Calculated properties

Calculations on CsKBi3 (Fmmm) with LDA (remark: doubtful: it includes the strain energy of another functional's geometry) yield a formation energy from the elements of -0.31 eV atom⁻¹.

Calculations on AgHf₂N₃ (No. 164) with LDA yield a formation energy from the elements of -1.32 eV atom⁻¹.